crystal & symmetry & case & method & result \\
\hline
Lu3Ru9Be2B4 & P6/mmm & - & r2SCAN & maximum on-site magnetic moment 0.20 μ_B; J_s 0.07 T; magnitude of the spin polarisation P at the Fermi energy 9 %; energy advantage of parallel spin alignment over the best alternative arrangement 1 meV per magnetic atom \\
RhYAs & P6̄2m & - & PBE & crystal density 7.94 g/cc; energy above the lowest-energy combination of other phases 6 meV per atom; cohesive energy 5.41 eV per atom; electronic density of states at the Fermi level N(E_F) 0.76 per eV per atom \\
Fe₂Sr₃TlO₈ & Pmm2 & - & r2SCAN & maximum on-site magnetic moment 3.35 μ_B; J_s 0.00 T; magnitude of the spin polarisation P at the Fermi energy 0.0 %; energy advantage of parallel spin alignment over the best alternative arrangement -127 meV per magnetic atom \\
lead zinc tungstate & I4mm & - & r²SCAN+rVV10 & ΔE_f -1.84 eV per atom \\
Bi₂Pd & I4/mmm & compare: structure & LDA against the same structure & LDA energy relative to the lower-energy structure reported for its trial 52 meV per atom \\
Th2Pt2In & Cmmm & - & r2SCAN & V/N 24.7 Å^3/atom \\
CsCrWCl6 & Cm & - & r²SCAN+U+rVV10 & energy above the lowest-energy combination of other phases 69 meV per atom \\
CdRb₂Br₂F₂ & I4/mmm & - & r²SCAN+rVV10 & V/N 24.7 Å^3/atom \\
Si4BC4S & P3m1 & start: r²SCAN & GW (G₀W₀@r²SCAN) & calculated bandgap 2.32 eV \\
GaLaN₂ & P2₁/c & - & PBE & calculated lowest direct bandgap 2.04 eV \\
AlFe₆Si & P4/mmm & - & r2SCAN & ΔE_f -0.13 eV per atom \\
ZrHfO₂ & P6̄ & - & r2SCAN & V/N 12.6 Å^3/atom \\